compound; space group; method; result
In₃P₂As; P6₃mc, no. 186; PET-MAD-S 1.6+D3(BJ) (machine-learned potential); bulk modulus 64 GPa
ordered Mg₀.₂₅Hg₀.₂₅Zn₀.₅O; P3m1, no. 156; HSE03; "computed smallest direct gap 0.801 eV; hole mass (harmonic mean over directions) 0.954 m_e"